[DSH] Cd3ZnSe4 in I-42m: calculated band gap = 1.98 eV
[HSE] (010)-oriented FeGaSc4 surface in #15, thickness t = 11.5 Å: calculated band gap = 0.00 eV
[r²SCAN] B8HfMo2Nb4Zr in #10: calculated band gap = 0.00 eV
[TM] (100)-oriented Ga2Hf surface in #65, thickness t = 7.9 Å: calculated band gap = 0.00 eV
[r2SCAN+rVV10] (010)-oriented Cr5Fe3 surface in #65, thickness t = 9.9 Å (remark: doubtful): calculated band gap = 0.00 eV
[HSEsol] (100)-oriented BrCs5H4 surface in #12, thickness t = 13.2 Å: calculated band gap = 3.01 eV
[GGA-PBEsol] ScTaO4 (scandium orthotantalate) in #88: calculated band gap = 3.75 eV
[r²SCAN] Ti2Ru3Ni2Al3 in P4mm: calculated band gap = 0.00 eV
[rev-vdW-DF2] (110)-oriented CNTa2 surface in #36, thickness t = 4.1 Å: calculated band gap = 0.00 eV
[HLE17] (100)-oriented S2SnSr surface in #31, thickness t = 8.3 Å: calculated band gap = 1.90 eV
[MVS] IrNiSb2Sr in #129: calculated band gap = 0.00 eV
[HSE] (010)-oriented M-type gadolinium orthotantalate surface, thickness t = 16.5 Å: calculated band gap = 5.18 eV
[r2SCAN+SOC] Ge2SiTa3Zr3 in #174: calculated band gap = 0.00 eV
[HSE] Nb2GaC in R-3m, (11-20) surface, 4.7 Å film: calculated band gap = 0.00 eV
[PBEsol+DMFT] CoFe3Ge3Ni2 in #38: calculated band gap = 0.00 eV
[AM05] Sc5CO5 in C2/m, (100) surface, 4.7 Å film: calculated band gap = 0.00 eV
[HSE06+SOC] NdOBr (neodymium oxide bromide) in #129: calculated band gap = 3.95 eV
[HSE] (110)-oriented Ni2PdSc3 surface in #123, thickness t = 8.9 Å: calculated band gap = 0.00 eV
[r²SCAN] (010)-oriented Ba2Br2HgO2 surface in #12, thickness t = 8.5 Å: calculated band gap = 3.64 eV
[B1WC] Cd5ZnS4TeSe in Pm: calculated band gap = 1.17 eV
[WC] (11-20)-oriented GaSe2Y surface in #166, thickness t = 6.0 Å: calculated band gap = 0.37 eV
[r²SCAN] Ag6CsRbSTe3 in #8: calculated band gap = 1.96 eV
[r2SCAN+rVV10] Cl2CoO8 in #148, nanosheet, layer count 2: calculated band gap = 1.85 eV
[HISS] vacancy-ordered double perovskite potassium hexachlorotitanate(IV) in #225, (111) face, thickness t = 22.5 Å: calculated band gap = 4.17 eV